Simulation summary

Crystal, Space group, Method, Formation energy [eV per atom]
Ge2PbC3, P3m1, GGA-PBEsol, 0.92
ScHfMo2Ga2, Amm2, PET-OMAD-S (machine-learned potential), -0.33